First-principles data

[r²SCAN+rVV10] a stack of MoSe2, MoSe2 and WSe2 (bottom to top) in AbA BcB AbA stacking, sites lettered from the bottom, anions in capitals, strained to a common lattice (remark: not checked against measurements): interlayer charge transfer (electrons moving from layer 1 up to layer 2) = 1.42 ×10¹² cm⁻², interlayer charge transfer (electrons moving from layer 2 up to layer 3) = -2.46 ×10¹² cm⁻²
[r²SCAN+rVV10] a stack of MoS2, WS2 and MoS2 (bottom to top) in AbA BcB AbA stacking, sites lettered from the bottom, anions in capitals, strained to a common lattice (remark: not checked against measurements): interlayer charge transfer (electrons moving from layer 1 up to layer 2) = 0.69 ×10¹² cm⁻², interlayer charge transfer (electrons moving from layer 2 up to layer 3) = -0.69 ×10¹² cm⁻²